MACE-MPA-0 (machine-learned potential) run on Sn₂Cu₃Pd₃ (R-3m) (remark: without LO-TO splitting) finished: highest zone-center phonon = 174 cm-1